Calculated properties

Within PBEsol, rhombohedral PdInO2 (No. 166) is found to have a resistivity times mean free path, ρλ (mean over directions) of 27.97 10⁻¹⁶ Ω m², a resistivity times mean free path, ρλ (in the basal plane) of 19.07 10⁻¹⁶ Ω m², a resistivity times mean free path, ρλ (along c) of 424.2 10⁻¹⁶ Ω m², a Poisson's ratio (Hill average) of 0.361, a longitudinal speed of sound in a polycrystal of 5.158 km/s and a transverse speed of sound in a polycrystal of 2.403 km/s.
tetragonal NbNiCu2 (No. 99) was studied in HISS, where its lowest optical phonon at the zone centre (negative if imaginary) equals 141.3 cm⁻¹.
Within LDA, orthorhombic CSi3 (No. 59) is found to have a formation energy of 0.16 eV per atom.
Within HSE06, trigonal VTaNbC3 (No. 164) is found to have a density of states within about 0.4 eV of the Fermi level of 0.314 states/eV per atom, a shear modulus (Hill average) of 234.3 GPa, a Young's modulus (Hill average) of 570.1 GPa, an elastic constant C11 of 631.5 GPa, an elastic constant C12 of 180.0 GPa and an elastic constant C13 of 197.7 GPa.
Within MACE-MPA-0 (machine-learned potential), In2Se5 (I4/m) is found to have a formation energy of -0.34 eV per atom.
Within r2SCAN, tetragonal ZnSnP2 (No. 115) is found to have a volume of 22.6 Å³ per atom.
Within PBEsol, orthorhombic ordered In0.75Al0.25P0.75As0.25 (No. 25) (remark: without LO-TO splitting) is found to have a highest zone-center phonon frequency of 390 cm⁻¹.
tetragonal ordered Ge0.25Si0.75 (No. 115) (+2.4% uniaxial strain along [100], other dimensions held) was studied in HSE06, where its calculated smallest direct gap equals 1.004 eV.
rhombohedral Lu5N4 (No. 166) was studied in LDA, where its density of states within about 0.2 eV of the Fermi level equals 0.272 states/eV per atom.
ZrSn2S2Se4 (C2/m) was studied in rev-vdW-DF2, where its formation energy equals -0.66 eV per atom.
Within PET-OMat-S (machine-learned potential), hexagonal WNb2C2Si (No. 194) is found to have a shear modulus (Hill average) of 110.0 GPa, a Young's modulus (Hill average) of 284.3 GPa, an elastic constant C11 of 352.9 GPa, an elastic constant C12 of 144.2 GPa, an elastic constant C13 of 187.0 GPa and an elastic constant C33 of 311.6 GPa.
Within MACE-MPA-0 (machine-learned potential), tetragonal ZrWMo (No. 107) is found to have a shear modulus (Hill average) of 72.86 GPa, a Young's modulus (Hill average) of 195.8 GPa, an elastic constant C11 of 379.9 GPa, an elastic constant C12 of 126.7 GPa, an elastic constant C13 of 137.1 GPa and an elastic constant C33 of 317.6 GPa.
Within PBEsol, insoluble anhydrite (CaSO4) (-0.8% uniaxial strain along [100]) is found to have a calculated band gap of 6.08 eV.
Within r2SCAN, tetragonal TaRu5Si4 (No. 123) (+0.75% biaxial strain in the (110) plane) is found to have a volume of 13.1 Å³ per atom.
Within PBEsol, orthorhombic SrCdO2 (No. 62) is found to have a volume of 14.8 Å³ per atom.
Within r2SCAN, orthorhombic HfTi2FeOs2Al6 (No. 44) is found to have a volume of 14.4 Å³ per atom.